Calculated properties

With HSE, we obtain for Vac_{Ru}^{0} (next to 6 Ru, 1 Sb and 7 Ti) in titanium ruthenium antimonide Ti5Ru6Sb in #71 (24-atom cell, from the pure elements) (remark: doubtful: it includes the strain energy of another functional's geometry) a formation enthalpy of 2.0 eV.

With r²SCAN, we obtain for the (11-20) surface of SrHSBr in P63mc (11.7 Å film) a specific surface energy of 0.3 J/m^2.

With r²SCAN, we obtain for Mn substituting for Co (next to 5 Co and 8 Fe) in Fe6Co4PdNi in P4mm (12.5% Mn) a DOS near EF (about ±0.4 eV) of 0.654 states/eV per atom, an electron spin polarization in an energy window around EF of -57.61 %, a net spin magnetisation per cell of 52.54 Bohr magnetons and a largest local spin magnetic moment μ_spin of 3.093 Bohr magnetons.

Calculations on an atomically thin sheet of palladium zirconium tungsten selenide PdZrWSe6 with DFT-LDA (remark: doubtful) yield a workfunction of 5.7 eV.